Simulation summary

- Rb3KZn2Pb2 [Pm], on the lattice of Rb3KCd2Pb2: GGA-PBEsol G_Hill 4.99 GPa, E_VRH 12.72 GPa, Poisson's ratio (Voigt–Reuss–Hill average) 0.276, longitudinal sound velocity vl (polycrystalline) 1.933 km/s, vt (polycrystal) 1.075 km/s, θD from the mean sound velocity 103.8 K